First-principles data

Within r2SCAN, the (110) surface plane of niobium aluminum carbide (Nb4Al2C) in Fd-3m is found to have a surface energy of 2.40 J/m².

SrPd2Bi2 intermetallic in P2_1/m was studied in r2SCAN+rVV10, where its computed band gap equals 0.00 eV. Experimentally, SrPd2Bi2 (CaBe2Ge2 type, P4/nmm) has a band gap of 0 eV (a metal, no gap).

magnesium mercury rhenium sulfide (Mg8Hg3ReS12) in P1 was studied in HSE06, where its computed least direct gap equals 1.46 eV.

bismuth titanium oxide (Bi4Ti3O12) in I4/mmm was studied in HSE06, where its computed least direct gap equals 3.78 eV.

Within r2SCAN+rVV10, Hg8Cd15MoSe16S8 in P1 is found to have a largest atomic moment of 2.16 μB, a magnetisation of 0.00 T, a size of the spin polarisation at Fermi level of 0.00 % and a lead of parallel spins over the best other order of -9 meV per magnetic atom.

Cr3Pd13 intermetallic in Amm2 was studied in r2SCAN, where its volume equals 14.8 Å³ per atom.

thallium neodymium selenide (TlNd5Se4) in I4/m was studied in r2SCAN+rVV10, where its formation energy equals -1.83 eV per atom.

hafnium vanadium carbide (Hf2V2C3) in R-3m (rich: C) was studied in r2SCAN, where its surface energy of the lowest termination of the easiest face at the C-rich limit equals 1.83 J/m² and its work function of the lowest termination of the easiest face at the C-rich limit equals 3.99 eV.